Calculated properties

PBEsol run on hexagonal HfWN2 (P-6m2, hexagonal), (11-20) surface plane, 7.3 Å thick film finished: DOS near E_F (about ±0.2 eV) = 0.547 states/eV per atom
PBEsol run on hexagonal germanium (P6_3/mmc, hexagonal), (0001) surface plane, 17.4 Å thick film finished: DOS near E_F (about ±0.2 eV) = 0.378 states/eV per atom
PBE run on tetragonal Fe2Co3Al (P4/mmm, tetragonal), (110) surface plane, 4.0 Å thick film (remark: doubtful) finished: DOS near E_F (about ±0.2 eV) = 1.060 states/eV per atom, spin polarization near the Fermi level = -53.91 %
WC run on hexagonal zirconium nitride (P6_3/mmc, hexagonal) finished: DOS near E_F (about ±0.2 eV) = 0.268 states/eV per atom, average Fermi velocity = 4.758 10⁵ m/s